First-principles data

DFT (r2SCAN) run on cubic IrScNaH₆ [F4̄3m, cubic] finished: volume = 8.9 Å³ per atom
r2SCAN+rVV10 run on InAl4Bi2Sb3 [R3m] finished: volume = 31.3 Å³ per atom